When Hf-site Mn in zircon-type hafnium silicate (total magnetic moment 4 μB for q = -1 and 5 μB for q = -2) is calculated with r²SCAN (remark: such values missed their lab check), the E_rel (q = -1, from the q = -2 geometry) is 1.07 eV, the S (q = -1, from the q = -2 geometry) is 27, the effective vibrational energy ħΩ of the charge -1 state along the -1/-2 configuration coordinate is 33 meV, the E_rel (q = -2, from the q = -1 geometry) is 1.25 eV, the S (q = -2, from the q = -1 geometry) is 33 and the effective vibrational energy ħΩ of the charge -2 state along the -1/-2 configuration coordinate is 32 meV. When Hf-site Cr in HZO (#7) (total magnetic moment 3 μB for q = -1 and 4 μB for q = -2) is calculated with r²SCAN (remark: such values missed their lab check), the E_rel (q = -1, from the q = -2 geometry) is 1.28 eV, the S (q = -1, from the q = -2 geometry) is 27, the effective vibrational energy ħΩ of the charge -1 state along the -1/-2 configuration coordinate is 42 meV and the effective vibrational energy ħΩ of the charge -2 state along the -1/-2 configuration coordinate is 31 meV. When Ti-site Mg in anatase titanium dioxide (#141) (total magnetic moment 1 μB for q = +1 and 0 μB for q = 0) is calculated with DD-r2SCAN (remark: the same atoms are lower as another defect; from an extrapolated curve; such values missed their lab check), the E_rel (q = +1, from the q = 0 geometry) is 1.30 eV and the S (q = +1, from the q = 0 geometry) is 30. When O-site Se in monoclinic gallium oxide (O sublattice position coordinated by 4 Ga atoms, mean separation 2.01 Å, total spin magnetization 0 μB (charge state +4), 1 μB (charge state +3), metastable state of the +3 defect) is calculated with DD-r2SCAN (remark: it has rearranged away from the named sites; one charge is never the lowest (negative U); an unsure charge correction; from an extrapolated curve; such values missed their lab check), the E_rel (q = +3, from the q = +4 geometry) is 2.38 eV and the S (q = +3, from the q = +4 geometry) is 58.